Simulation summary

An oxygen-for-nitrogen substitution (O_{N}) in tetragonal Al3 Ga1 N4 in I-42m was studied in HSE06's form, relaxed, where its defect donor level below the conduction band minimum (hybrid functional, relaxed) equals 0.17 eV, its acceptor ionization energy E_A − E_VBM of the defect from hybrid DFT with structural relaxation equals 5.13 eV and its min(E_C − E_T, E_T − E_V) for the deepest defect level (hybrid, relaxed) equals 0.17 eV.